Computed values

compound; symmetry; system; theory; remark; result
low quartz (SiO2); -; Cu_i defect, net spin 0 μB at charge +1 and 1 μB at charge 0; HSE06 hybrid DFT; "one charge is never the lowest (negative U); one vibration describes it poorly; from an extrapolated curve; such values missed their lab check"; Huang–Rhys factor S for relaxation in charge state 0 from the geometry of charge state +1 91
W native oxide, modeled as a-WO3 with 4.1 OH/nm²; -; "reaction Ru(tmm)(CO)3 → Ru(tmm)(CO)2* + CO (Ru(tmm)(CO)3 = tricarbonyl(trimethylenemethane)ruthenium) at a full inhibitor layer of trimethoxy(propyl)silane (bound by Si(nPr)(OMe)3 + H* → SiC5H13O2* + CH4O; 2.0 per nm²), less one molecule per cell,, 1.46 nm² cell, gas at 10 Pa"; transition-state theory on r²SCAN+rVV10; "not checked against measurements; a structure isn't fully relaxed; from a constrained structure, not a true saddle; one patch of a glass that a learned potential made; with estimated vibrations"; "base-10 logarithm of the per-site net rate in s⁻¹ at 150 °C, assuming no competing reactions -17.3; base-10 logarithm of the per-site net rate in s⁻¹ at 250 °C, assuming no competing reactions -14.1; base-10 logarithm of the per-site net rate in s⁻¹ at 350 °C, assuming no competing reactions -11.9"
Sb substituting for Si at the coincidence interface of C54 TiSi2(001) with Si-terminated 3C-SiC(111); -; one solute atom per 0.59 nm², matched at 3:7 surface cells, rotated by 10.7°, SiC strained by 1.6% and 1%, with a the shortest axis and c the longest; DFT (PBEsol); "the same calculation in r2SCAN missed its lab check; an idealized interface, with no sites tried inside the SiC; includes a transfer of charge that parted faces wouldn't have"; Δ(2γ_int) per solute atom in the Rice-Wang model, solute on the SiC fracture surface (negative = embrittling) -1.67 eV
formation of adsorbed EtCp and SiH2 from adsorbed cyclo[C(CH2CH3)(SiH2)CHCHCHCH] on silicon-terminated IrSi(011) (axis convention b < a < c); -; -; RPBE//rev-vdW-DF2; not checked against measurements; reaction energy for separately adsorbed reactants and products -0.11 eV
amorphous InGaZnO4 of low density (5.53 g/cm³); -; "Ga atom (bonded to 4 O; 2.50 Å from the defect) at interstitial H (charge +1; as a hydroxyl; nearest metals Zn at 2.3 Å, Ga at 2.5 Å, In at 2.6 Å, Zn at 2.8 Å and In at 2.9 Å)"; LAK on r²SCAN geometries; "such values missed their lab check; a learned potential made the glass"; C_Q (e²qQ/h) of ⁷¹Ga 7.1 MHz
InGaZnO4 (R3m) with Sn on 6.25% of the Ga sites (7.7×10²⁰ cm⁻³); -; crystal with Ga and Zn in separate layers, periodic array of neutral dopants, at the undoped r2SCAN lattice, no spin-orbit coupling; TASK on r²SCAN geometries; the same calculation in HSE06 missed its lab check; "ΔE_BM (pristine host, rigid-band model, equal electron density) 0.922 eV; optical effective mass m*_opt from rigidly filling the undoped host's conduction band with as many electrons 0.402 m0; unscreened ħω_p (undoped host, rigid bands, same electron concentration) 1.62 eV"
m-HfO2; -; Va_O-Va_O complex, charge +1, spin 1/2, on the O site with 4 Hf at a mean 2.20 Å and the O site with 3 Hf at a mean 2.08 Å, about C1 symmetry, nucleus: Hf with 7 O at 2.04 to 2.25 Å, 3.39 Å from the atom with the most spin; PBEsol on HSE06 geometries; -; spin density integrated over the atom's Voronoi cell 0.006 electrons
monoclinic ZrO2; P21/c; F on O's site next to Ge on Zr's site, charge +1, on the O site with 3 Zr at 2.05 to 2.16 Å, atom: Zr with 6 O at 2.04 to 2.25 Å and 1 F at 2.20 Å, 2.2 Å from the defect; PBEsol ΔSCF on r²SCAN geometries; such values missed their lab check, which had only other elements; E_B(Zr 3d) − E_B(Zr 3d, perfect crystal) 0.40 eV
Ba-alloyed SrTiO3 perovskite with 4 Ba on the Sr sublattice per 8 formula units; -; one quasi-random cell, (001) film at +2% biaxial strain, space group Ama2, pseudocubic axes a ≤ b, single domain at 0 K and fixed strain; DFT (PBEsol); "the same calculation in r2SCAN+rVV10 missed its lab check; for one orientation of the dopants; the cell is polar, so this may be a frozen ferroelectric's response; omits the quantum motion that keeps real SrTiO3 non-polar"; "average static permittivity ⟨ε_s⟩ 66.6; out-of-plane static κ 112; static relative permittivity along the a axis 44.2; static permittivity ε_b 44.2; static permittivity ε_c 112"
the gas-phase dissociative ionization e⁻ + ReO3H → ReO2H⁺ + O + 2 e⁻; -; -; CCSD(T)//ωB97X-D3(BJ); "not checked against measurements; some of this molecule's thresholds have a large triples correction"; 0 K thermochemical threshold energy 16.02 eV
Cu adatom on Ta(110); -; -; RPBE; the same calculation in r2SCAN+rVV10 missed its lab check on metal adatoms; E_ads (vs. isolated atom, negative = bound) -3.279 eV
gaseous SiMe2F(NHSiMe3); -; name: fluorodimethyl(trimethylsilylamino)silane; ωB97M-V//ωB97X-D3(BJ); not checked against measurements; "vertical IP 9.35 eV; first adiabatic ionization energy 8.59 eV"
ordered inverse spinel SnZn2O4; P4_122, No. 91; La_Zn defect, on the 4c site with 4 O neighbours at a mean 1.99 Å, in the growth that favours it most, with chemical potentials relative to the elements of -5.63 eV for La and -0.48 eV for Zn; r²SCAN with HSE06 band edges + a hydrogenic model with r²SCAN's band mass; "not converged with the cell's size; not checked against measurements"; energy of formation for net charge 0 with the electron chemical potential at the VBM 1.81 eV
OH adsorbed on Hf/N-terminated HfN(100); -; 1.03 nm² cell; rev-vdW-DF2; the program warned about an electronic state; "φ (coverage 7.8 nm⁻²) 4.20 eV; mean Bader charge per adsorbate at 7.8 per nm² -0.61 e; φ (coverage 9.7 nm⁻²) 4.36 eV; mean Bader charge per adsorbate at 9.7 per nm² -0.60 e; φ (coverage 11.7 nm⁻²) 4.00 eV; mean Bader charge per adsorbate at 11.7 per nm² -0.63 e"
Ga2O3 in the amorphous state; -; "Ga atom (bonded to 5 O; 3.88 Å from the defect) at an O vacancy (charge +2; the missing O was bonded to 3 Ga; nearest metals Ga at 2.2 Å, Ga at 2.3 Å, Ga at 2.7 Å, Ga at 3.3 Å and Ga at 3.8 Å)"; HSE06 on r²SCAN geometries; "such values missed their lab check; a learned potential made the glass"; C_Q (e²qQ/h) of ⁷¹Ga 19.1 MHz
4H-SiC; -; Na_C defect, 4H polytype, hexagonal (h) C site, charge +3, Na relaxed off the site, like an interstitial beside a vacancy, no free-carrier scattering, 1e20 defects/cm³; PBEsol (partly with r²SCAN force constants) + T-matrix and Boltzmann transport; "the same calculation in r2SCAN missed its lab check on dopants that give free carriers; the defect's scattering is probably a little low; from a small supercell, whose images affect the defect strongly; rough, as a distortion around the defect is nearly unstable"; "300 K lattice thermal conductivity k_⊥c 129 W m-1 K-1; c-axis lattice thermal conductivity κ_L at 300 K 121 W m-1 K-1"
decomposition of surface-bound Ru(C2H5) to surface-bound Ru(CH3CH) and hydrogen adatom on Ru(10-15); -; -; optB88-vdW//rev-vdW-DF2; the same calculation in rev-vdW-DF2 missed its lab check; activation energy from the adsorbed reactant 0.41 eV
wurtzite GaN with Sr on 12.5% of the cation sites and Ge on 12.5% of the cation sites; -; stress-free, one quasi-random Ga36Sr6Ge6N48 cell; r²SCAN+rVV10; -; "crystal volume per cation-sublattice site 24.51 Å³; c/a 1.618; ū (cell-averaged internal parameter) 0.3785"
aqueous [Si(H2SiO4)(H3SiO4)(OH)2]⁻; -; "tetrahedral, singlet, ligand bound by 2 O, protonated at O ×5; ligand, in any protonation state: silicate"; ωB97M-V/SMD//B3LYP-D4 with no outer waters; -; "lowest Wiberg bond order from Si to the ligand's O 0.72; highest Wiberg bond order from Si to the ligand's O 0.74; smallest WBI between Si and coordinated OH⁻ 0.74; max. WBI(Si–OH) 0.75"
reaction TaH(Cp)* → Ta(Cp)* + H* on Si-terminated TaSi2(10-12); -; -; optB88-vdW//rev-vdW-DF2; this method puts whole depositions too far uphill; reaction energy for separately adsorbed reactants and products 0.12 eV
bare Pnma-NiSi(010) (shortest cell edge along b); -; "surface Si atom (bonded to 4 Ni and Si, and to O of the adsorbate; 0.1 Å above the adsorbate-free surface's top heavy atom; one of 2 alike) beside reacted acetic acid (split into C2H3O (on Ni and Si) and OH (on Si)), coverage 0.89 per nm²"; RPBE ΔSCF on r²SCAN+rVV10 geometries; "its lab check passed, but had no case like this; the thin slab distorts; the surface is metastable, as it has a lower form; other products may be lower"; "Si 2p3/2 binding energy (referenced to the Fermi level, calibrated to one measured line) 99.80 eV; silicon 2p3/2 core-electron binding energy shift (ΔCEBE) from the same level in the substrate 0.13 eV"
NbCl5-loss channel giving NbCl5⁻ in gas-phase DEA to (NbCl5)2; -; -; B2GP-PLYP-D3(BJ)//ωB97X-D3(BJ); not checked against measurements; 0 K thermochemical threshold energy -2.21 eV
fcc Cu; -; Ir_Cu defect; RPBE; the same calculation in PBEsol missed its lab check; one third of the trace of the isotropic elastic dipole tensor, Tr(P)/3 (positive if the defect expands the lattice) 2.3 eV
a-In–Ga–Zn–O with cation ratio In:Ga:Zn = 4:1:1; -; "Zn atom (bonded to 5 O; 2.44 Å from the defect) at an O vacancy holding one H (charge +1; as H on metal; the missing O was bonded to 2 In, 1 Ga and 1 Zn; nearest metals In at 2.1 Å, Ga at 2.1 Å, In at 2.2 Å, Zn at 2.4 Å and Zn at 3.4 Å)"; HSE06 on r²SCAN geometries; "such values missed their lab check; a learned potential made the glass"; ⁶⁷Zn NQCC (C_Q) -38.3 MHz